DFT results

* Ca2CuNi3Si2 (space group P3m1), (11-20) face, d_slab = 4.0 Å: HSE06 hybrid DFT vacuum work function 3.51 eV
* HfTiNbPd (space group P4mm), (110) surface, 6.9 Å film: r2SCAN meta-GGA vacuum work function 4.16 eV
* TiW4 (space group I4/m), (110) face, d_slab = 5.0 Å: DFT (PBEsol) vacuum work function 4.22 eV
* Mo2NbTa (space group P4/mmm), (110) face, d_slab = 4.5 Å: HSE06 hybrid DFT vacuum work function 4.52 eV
* NpCl4 (space group I41/amd), (110) surface, 14.5 Å film: DFT (PBEsol) (remark: doubtful) vacuum work function 6.32 eV
* Al2CuNi (space group Fm-3m), (110) face, d_slab = 6.2 Å: HSE06 hybrid DFT (remark: doubtful) vacuum work function 4.74 eV
* O3TiW (space group C2/m), (001) face, d_slab = 13.3 Å: r2SCAN meta-GGA vacuum work function 2.93 eV
* Zr2PtGe2 (space group P4/mbm), (100) surface, 9.8 Å film: BEEF-vdW vacuum work function 3.76 eV
* Ca2In3Pd2 (space group C2/m), (001) face, d_slab = 13.6 Å: DFT (PBEsol) vacuum work function 3.93 eV
* NiRh3Ru4 (space group P-6m2), (11-20) face, d_slab = 5.4 Å: r2SCAN meta-GGA vacuum work function 4.50 eV
* MnTi2V2 (space group I4/mmm), (110) face, d_slab = 8.5 Å: HSE06 hybrid DFT vacuum work function 4.77 eV
* orthorhombic lanthanum titanium trioxide, (100) face, d_slab = 11.2 Å: r2SCAN+D3(BJ)-ATM vacuum work function 2.74 eV
* Ag2InMg (space group Fm-3m), (110) face, d_slab = 7.0 Å: r2SCAN meta-GGA vacuum work function 4.29 eV
* CaNiSi3 (space group I4mm), (100) surface, 8.1 Å film: DFT-LDA vacuum work function 4.04 eV
* YZr3 (space group P6_3/mmc), (10-11) face, d_slab = 7.7 Å: r2SCAN meta-GGA vacuum work function 3.32 eV
* GaMg2PtSr, (100) slab, thickness t ≈ 9 Å: HSE06 hybrid DFT vacuum work function 3.37 eV
* CrMo4Ta3 (space group P4/mmm), (110) face, d_slab = 8.9 Å: HSE06 hybrid DFT vacuum work function 4.67 eV
* BaCu2P4 (space group Fddd), (010) face, d_slab = 12.6 Å: DFT (PBEsol) vacuum work function 3.70 eV
* O6Ta2W (space group P4_2/mnm), (001) face, d_slab = 8.5 Å: r2SCAN meta-GGA vacuum work function 3.14 eV
* BiCoCuIn (space group Pmc2_1), (110) face, d_slab = 12.9 Å: r2SCAN meta-GGA vacuum work function 4.27 eV
* Sr2Sb (space group I4/mmm), (100) surface, 9.9 Å film: r2SCAN meta-GGA vacuum work function 2.33 eV
* Cu2IrNi (space group P4mm), (110) face, d_slab = 5.5 Å: r2SCAN+rVV10 vacuum work function 5.01 eV
* Pb6S2SeTe3 (space group C2/m), (010) face, d_slab = 6.6 Å: vdW-DF2 (remark: doubtful) vacuum work function 4.68 eV
* InLi2Mg (space group Fm-3m), (110) face, d_slab = 14.1 Å: HSE06 hybrid DFT vacuum work function 3.81 eV
* AlPdZr2, (110) slab, thickness t ≈ 11 Å: DFT (PBEsol) vacuum work function 3.95 eV
* Nb5Te (space group Cmmm), (010) face, d_slab = 6.9 Å: TASK vacuum work function 4.40 eV
* AgAu2Nb, (110) slab, thickness t ≈ 8 Å: SOGGA vacuum work function 4.54 eV
* Co2MgZr3 (space group P4/mmm), (110) face, d_slab = 4.3 Å: DFT (PBEsol) vacuum work function 3.57 eV
* SmNi2Ge2 (space group I4/mmm), (100) surface, 8.1 Å film: DFT (PBEsol) vacuum work function 3.98 eV
* Ir3Ti (space group P6_3/mmc), (10-11) face, d_slab = 9.6 Å: DFT-LDA vacuum work function 4.76 eV
* Au6GeSr (space group R-3m), (11-20) face, d_slab = 17.1 Å: v2-sregTM vacuum work function 4.77 eV
* AgAl3Ni (space group R3m), (11-20) face, d_slab = 4.2 Å: BEEF-vdW vacuum work function 4.56 eV